Calculated properties

γ-N5P3; DFT-LDA; E_form -0.66 eV/atom [experiment: N5P3 (phase not stated): formation enthalpy -71.4 kcal/mol (relative to white phosphorus)]